Computed values

shorted metal-ferroelectric-metal structure of Pca2_1 Hf0.5Zr0.5O2(001) with O-terminated RuO2(100) as top and bottom electrodes, 8 cation planes thick, ordered alloy, rutile RuO2 strained to fit the film, abrupt single-domain model, polarization counted from cubic fluorite, with 1 O added for each outermost cation at its top interface, polarized away from the top interface; RPBE on r²SCAN+rVV10 geometries (remark: not checked against measurements; an energy is sensitive to spin; the reference film became distorted at an interface; includes any change in the interface's reconstruction); uncorrected change in energy on oxygen uptake by the stoichiometric interface, with O2 at 0 K as reference 0.94 eV per O added
CoSi2(001)/Pca2_1-Hf0.5Zr0.5O2(001)/CoSi2(001) junction in short circuit with Si termination of both electrodes, 8 cation planes thick, ordered alloy, fluorite-type CoSi2 strained to fit the film, abrupt single-domain model, polarization counted from cubic fluorite, with 1/2 O added for each outermost cation at its top interface, polarized toward the top interface; r²SCAN+rVV10 (remark: not checked against measurements; the electrode is strained by up to 5.1%; includes any change in the interface's reconstruction); uncorrected change in energy on oxygen uptake by the stoichiometric interface, with O2 at 0 K as reference -4.04 eV per O added
parallel-plate capacitor of wurtzite-type Al0.67Sc0.33N(0001) with both Pt(111) plates grounded, 8 cation planes thick, ordered alloy with zigzag chains of the rarer cation, fcc Pt strained to fit the film, single domain, with 1/3 O added for each outermost cation at its top interface, polarized toward the top interface; PBEsol on r²SCAN+rVV10 geometries (remark: not checked against measurements; an interface reacted; includes any change in the interface's reconstruction); uncorrected change in energy on oxygen uptake by the stoichiometric interface, with O2 at 0 K as reference -2.94 eV per O added